Simulation summary

* TaNbAu8 (space group Cmmm): r²SCAN avg. distance from Nb to its 12 NNs 2.884 Å